First-principles data

| Formula | Symmetry | Case | Functional | Result |
|---|---|---|---|---|
| ordered Mo₂BSn₀.₅Ge₀.₅ | #187 | - | r²SCAN | ρ(300 K) 29.9 uOhm cm |
| MoPt₃ | #59 | ε_biax = +1.6% in the (100) plane | PET-OMat-S (machine-learned potential) | volume 15.7 Å³/atom |